When the reaction of adsorbed RhF6 with adsorbed B to give adsorbed RhF5 and adsorbed BF on Rh(111) pre-covered with 23.8 B atoms per nm² (surface cell area 1.01 nm²) is calculated with rev-vdW-DF2 (remark: this method missed its lab check on clean surfaces' barriers; the layer has a lower arrangement that the search missed; the barrier may be too high, as the path starts above the reactants' lowest state; the surface itself rearranges; the layer rearranges into a lower form than its reference; only an estimate, as no saddle converged; further bonds break past the saddle), the energy of the transition state less that on the clean surface, both relative to the gas is -2.45 eV.
We ran HSE06-D3(BJ)//r2SCAN+rVV10 on the reaction AlBr2* + F* → Al vacancy + AlFBr2(g) at a top Al atom (originally bonded to 6 F) on α-AlF3(01-12), six-coordinated site (1.92 nm² surface cell) (remark: not checked against measurements; a state may be metastable) and found that its desorption energy of the etch product is 4.57 eV.